4.4 HF/nm² adsorbed on fluorinated α-Al2O3(0001) with an initial bridging-F coverage of 15.3 nm⁻² (A = 1.37 nm² per surface cell) was studied in rev-vdW-DF2//r2SCAN+rVV10 (remark: a rebuilt layer, which a real surface needn't reach), where its surface-modification-induced change in vacuum level relative to the electrostatic potential at the slab center equals -0.31 eV.

Within HSE06//r2SCAN+rVV10, initially clean wurtzite ZnO (10-10) with 0.7 O per nm² replaced by Br at 2 Br per O (A = 1.34 nm² per surface cell) is found to have a surface-modification-induced change in vacuum level relative to the electrostatic potential at the slab center of 0.30 eV.

Within HSE06//r2SCAN+rVV10, an otherwise bare amorphous HfO2 slab carrying 0.8 adsorbed HF per nm² (A = 1.20 nm² per surface cell) (remark: one patch of a glass that a learned potential made) is found to have a surface-modification-induced change in vacuum level relative to the electrostatic potential at the slab center of -0.04 eV.

a rearranged form of hydroxylated hexagonal La2O3(0001), with OH, after replacing 10.0 OH per nm² by Br (1.20 nm² cell) was studied in r2SCAN+rVV10 (remark: a rebuilt layer, which a real surface needn't reach), where its surface-modification-induced change in vacuum level relative to the electrostatic potential at the slab center equals 2.34 eV.